DFT results

- triclinic Ag<sub>3</sub>(AsF<sub>6</sub>)F<sub>6</sub> in P-1: r²SCAN mean phonon frequency ⟨ω⟩ for Ag atoms 160 1/cm, mean phonon frequency ⟨ω⟩ for As atoms 341 1/cm, mean phonon frequency ⟨ω⟩ for F atoms 302 1/cm
- triclinic TlPTeO<sub>5</sub> in P-1: r²SCAN mean phonon frequency ⟨ω⟩ for Tl atoms 46 1/cm, mean phonon frequency ⟨ω⟩ for P atoms 623 1/cm, mean phonon frequency ⟨ω⟩ for Te atoms 176 1/cm, mean phonon frequency ⟨ω⟩ for O atoms 465 1/cm
- trigonal SrMgCoF<sub>6</sub> in P-31c: r2SCAN+U mean phonon frequency ⟨ω⟩ for Sr atoms 137 1/cm, mean phonon frequency ⟨ω⟩ for Mg atoms 352 1/cm, mean phonon frequency ⟨ω⟩ for Co atoms 221 1/cm, mean phonon frequency ⟨ω⟩ for F atoms 279 1/cm
- Cs2PdI6 in Fm-3m: r2SCAN+rVV10 mean phonon frequency ⟨ω⟩ for Cs atoms 52 1/cm, mean phonon frequency ⟨ω⟩ for Pd atoms 164 1/cm, mean phonon frequency ⟨ω⟩ for I atoms 72 1/cm
- monoclinic zinc germanium nitride in P2<sub>1</sub>/c: r²SCAN mean phonon frequency ⟨ω⟩ for Zn atoms 185 1/cm, mean phonon frequency ⟨ω⟩ for Ge atoms 277 1/cm, mean phonon frequency ⟨ω⟩ for N atoms 584 1/cm
- monoclinic NaHoP<sub>2</sub>O<sub>7</sub> in P2<sub>1</sub>/c: r²SCAN mean phonon frequency ⟨ω⟩ for Na atoms 162 1/cm, mean phonon frequency ⟨ω⟩ for Ho atoms 135 1/cm, mean phonon frequency ⟨ω⟩ for P atoms 650 1/cm, mean phonon frequency ⟨ω⟩ for O atoms 511 1/cm
- monoclinic Y<sub>2</sub>CuP<sub>2</sub>O in C2/m: r²SCAN average phonon frequency ⟨ω⟩ 232 1/cm, θ<sub>D</sub> (from mean phonon frequency) 446 K, maximum phonon gap 31 1/cm, phonon zero-point energy E<sub>ZP</sub> 43.2 meV atom⁻¹, specific heat c<sub>v</sub> at 298 K 0.415 J/g·K
- orthorhombic MgMn<sub>2</sub>V<sub>2</sub>O<sub>8</sub> in Amm2: r2SCAN+U mean phonon frequency ⟨ω⟩ for Mg atoms 302 1/cm, mean phonon frequency ⟨ω⟩ for Mn atoms 182 1/cm, mean phonon frequency ⟨ω⟩ for V atoms 411 1/cm, mean phonon frequency ⟨ω⟩ for O atoms 428 1/cm
- monoclinic LaMnF<sub>5</sub> in C2/c: r2SCAN+U mean phonon frequency ⟨ω⟩ for La atoms 141 1/cm, mean phonon frequency ⟨ω⟩ for Mn atoms 209 1/cm, mean phonon frequency ⟨ω⟩ for F atoms 233 1/cm
- hexagonal La<sub>3</sub>BeInS<sub>7</sub> in P6<sub>3</sub>: r²SCAN mean phonon frequency ⟨ω⟩ for La atoms 101 1/cm, mean phonon frequency ⟨ω⟩ for Be atoms 438 1/cm, mean phonon frequency ⟨ω⟩ for In atoms 128 1/cm, mean phonon frequency ⟨ω⟩ for S atoms 220 1/cm
- monoclinic BaSc<sub>2</sub>Si<sub>3</sub>O<sub>10</sub> in P2<sub>1</sub>/m: r²SCAN mean phonon frequency ⟨ω⟩ for Ba atoms 101 1/cm, mean phonon frequency ⟨ω⟩ for Sc atoms 281 1/cm, mean phonon frequency ⟨ω⟩ for Si atoms 591 1/cm, mean phonon frequency ⟨ω⟩ for O atoms 494 1/cm
- rhombohedral Ba<sub>2</sub>CaB<sub>6</sub>O<sub>12</sub> in R-3c: r²SCAN mean phonon frequency ⟨ω⟩ for Ba atoms 98 1/cm, mean phonon frequency ⟨ω⟩ for Ca atoms 226 1/cm, mean phonon frequency ⟨ω⟩ for B atoms 908 1/cm, mean phonon frequency ⟨ω⟩ for O atoms 514 1/cm
- orthorhombic Sr<sub>3</sub>AcMn<sub>2</sub>O<sub>8</sub> in Amm2: r2SCAN+U average phonon frequency ⟨ω⟩ 284 1/cm, θ<sub>D</sub> (from mean phonon frequency) 544 K, maximum phonon gap 0 1/cm, phonon zero-point energy E<sub>ZP</sub> 52.7 meV atom⁻¹, specific heat c<sub>v</sub> at 298 K 0.403 J/g·K
- hexagonal Pt<sub>3</sub>CrO<sub>8</sub> in P6<sub>3</sub>mc: r²SCAN average phonon frequency ⟨ω⟩ 410 1/cm, θ<sub>D</sub> (from mean phonon frequency) 786 K, maximum phonon gap 59 1/cm, phonon zero-point energy E<sub>ZP</sub> 76.2 meV atom⁻¹, specific heat c<sub>v</sub> at 298 K 0.278 J/g·K
- monoclinic HgZnS<sub>2</sub> in Cm: r²SCAN mean phonon frequency ⟨ω⟩ for Hg atoms 57 1/cm, mean phonon frequency ⟨ω⟩ for Zn atoms 144 1/cm, mean phonon frequency ⟨ω⟩ for S atoms 255 1/cm
- cubic rubidium hexafluoronickelate(IV) in Fm-3m: r2SCAN+U mean phonon frequency ⟨ω⟩ for Rb atoms 82 1/cm, mean phonon frequency ⟨ω⟩ for Ni atoms 397 1/cm, mean phonon frequency ⟨ω⟩ for F atoms 314 1/cm
- monoclinic Li<sub>3</sub>Ba<sub>2</sub>TaN<sub>4</sub> in C2/c: r²SCAN mean phonon frequency ⟨ω⟩ for Li atoms 391 1/cm, mean phonon frequency ⟨ω⟩ for Ba atoms 95 1/cm, mean phonon frequency ⟨ω⟩ for Ta atoms 187 1/cm, mean phonon frequency ⟨ω⟩ for N atoms 415 1/cm
- C8H5KO4 in Pca21: r2SCAN+rVV10 mean phonon frequency ⟨ω⟩ for K atoms 124 1/cm, mean phonon frequency ⟨ω⟩ for H atoms 1648 1/cm, mean phonon frequency ⟨ω⟩ for C atoms 890 1/cm, mean phonon frequency ⟨ω⟩ for O atoms 490 1/cm
- Ca5Te4Se in Immm: r2SCAN+rVV10 mean phonon frequency ⟨ω⟩ for Ca atoms 162 1/cm, mean phonon frequency ⟨ω⟩ for Te atoms 96 1/cm, mean phonon frequency ⟨ω⟩ for Se atoms 113 1/cm
- trigonal ScInIrO<sub>6</sub> in P-31c: r²SCAN mean phonon frequency ⟨ω⟩ for Sc atoms 264 1/cm, mean phonon frequency ⟨ω⟩ for In atoms 153 1/cm, mean phonon frequency ⟨ω⟩ for Ir atoms 201 1/cm, mean phonon frequency ⟨ω⟩ for O atoms 450 1/cm
- orthorhombic vanadium sesquioxide in Iba2: r2SCAN+U mean phonon frequency ⟨ω⟩ for V atoms 289 1/cm, mean phonon frequency ⟨ω⟩ for O atoms 457 1/cm
- triclinic C<sub>8</sub>H<sub>6</sub>O<sub>2</sub>N<sub>2</sub>S<sub>4</sub> in P-1: r2SCAN+rVV10 mean phonon frequency ⟨ω⟩ for C atoms 838 1/cm, mean phonon frequency ⟨ω⟩ for H atoms 1660 1/cm, mean phonon frequency ⟨ω⟩ for O atoms 488 1/cm, mean phonon frequency ⟨ω⟩ for N atoms 800 1/cm, mean phonon frequency ⟨ω⟩ for S atoms 287 1/cm
- tetragonal Mn<sub>7</sub>Pd<sub>9</sub> in I4/mmm: r²SCAN mean phonon frequency ⟨ω⟩ for Mn atoms 180 1/cm, mean phonon frequency ⟨ω⟩ for Pd atoms 137 1/cm
- CuGaF6 in R-3: r²SCAN mean phonon frequency ⟨ω⟩ for Cu atoms 287 1/cm, mean phonon frequency ⟨ω⟩ for Ga atoms 248 1/cm, mean phonon frequency ⟨ω⟩ for F atoms 329 1/cm
- triclinic CuGaI<sub>3</sub>Br in P1: r2SCAN+rVV10 mean phonon frequency ⟨ω⟩ for Cu atoms 105 1/cm, mean phonon frequency ⟨ω⟩ for Ga atoms 174 1/cm, mean phonon frequency ⟨ω⟩ for I atoms 86 1/cm, mean phonon frequency ⟨ω⟩ for Br atoms 107 1/cm
- triclinic tin(IV) iodate in P-1: r2SCAN+rVV10 mean phonon frequency ⟨ω⟩ for Sn atoms 200 1/cm, mean phonon frequency ⟨ω⟩ for I atoms 196 1/cm, mean phonon frequency ⟨ω⟩ for O atoms 413 1/cm
- rhombohedral sodium hexachlorohafnate in R-3: r2SCAN+rVV10 mean phonon frequency ⟨ω⟩ for Na atoms 156 1/cm, mean phonon frequency ⟨ω⟩ for Hf atoms 119 1/cm, mean phonon frequency ⟨ω⟩ for Cl atoms 175 1/cm
- tetragonal AgInGeSe<sub>4</sub> in I-4: r2SCAN+rVV10 mean phonon frequency ⟨ω⟩ for Ag atoms 77 1/cm, mean phonon frequency ⟨ω⟩ for In atoms 123 1/cm, mean phonon frequency ⟨ω⟩ for Ge atoms 198 1/cm, mean phonon frequency ⟨ω⟩ for Se atoms 146 1/cm
- Sr6Te3SeS2 in C2/m: r2SCAN+rVV10 mean phonon frequency ⟨ω⟩ for Sr atoms 113 1/cm, mean phonon frequency ⟨ω⟩ for Te atoms 97 1/cm, mean phonon frequency ⟨ω⟩ for Se atoms 119 1/cm, mean phonon frequency ⟨ω⟩ for S atoms 181 1/cm
- cubic CrSbTe in P2<sub>1</sub>3: r²SCAN average phonon frequency ⟨ω⟩ 146 1/cm, θ<sub>D</sub> (from mean phonon frequency) 280 K, maximum phonon gap 41 1/cm, phonon zero-point energy E<sub>ZP</sub> 27.2 meV atom⁻¹, specific heat c<sub>v</sub> at 298 K 0.237 J/g·K
- trigonal erbium oxyselenide in P-3m1: r²SCAN mean phonon frequency ⟨ω⟩ for Er atoms 136 1/cm, mean phonon frequency ⟨ω⟩ for O atoms 421 1/cm, mean phonon frequency ⟨ω⟩ for Se atoms 158 1/cm
- tetragonal Sr<sub>3</sub>Mn<sub>2</sub>O<sub>6</sub> in I4/mmm: r2SCAN+U mean phonon frequency ⟨ω⟩ for Sr atoms 145 1/cm, mean phonon frequency ⟨ω⟩ for Mn atoms 293 1/cm, mean phonon frequency ⟨ω⟩ for O atoms 375 1/cm